Computed values

At the hybrid DFT (HSE06) level, AgC2N3 (Cmcm) (-1% uniaxial strain along [001]) shows a calculated band-gap energy of 4.2 eV.
According to hybrid DFT (HSE06), AlGeTaO6 (P42nm) (+3% uniaxial strain along [001]) has a calculated band-gap energy of 3.6 eV.
According to DFT-PBEsol, Ba2ZrHfO6 (P4/mmm) has a lowest optical phonon frequency at Γ (imaginary shown as negative) of 80.20 cm^-1, an average high-frequency dielectric constant of 4.828, a polarization-averaged long-wavelength refractive index of 2.197 and an optical birefringence (extraordinary minus ordinary) of -0.001.
According to PBEsol+SOC, Fe$_{3}$In (P6$_{3}$/mmc, no. 194) (up-up-down magnetic order) has a density of states within about 0.2 eV of the Fermi energy of 1.468 states/eV per atom, a maximum local spin moment of 2.295 Bohr magnetons, a largest absolute orbital contribution to an atom's magnetic moment of 0.091 Bohr magnetons and a ΔE vs. the FM-start solution of 259.5 meV per Fe atom.
According to PET-OMAD-S (machine-learned potential), Ca3LaTe4 (Cmmm) has an incompressibility of 42 GPa.
According to DFT-PBEsol, CaSnCd$_{2}$O$_{4}$ (Pmm2, no. 25) has a unit-cell edge length a of 3.884 Å, a unit-cell parameter b of 7.369 Å, a lattice constant c of 4.912 Å, a mass density of 5.286 g/cm³ and an average nearest-neighbour interatomic distance of 2.176 Å.
At the DFT (r2SCAN) level, Hg$_{3}$BiI$_{3}$ (Pm, no. 6) (-1.5% [010] uniaxial strain) shows a longest Hg bond length in the first coordination shell of 3.189 Å and a mean transverse strain ε$_{trans}$ of 0.636 %.
According to PBEsol+D3, InSnBi (I4mm) has a volume per atom of 27 Å³/atom.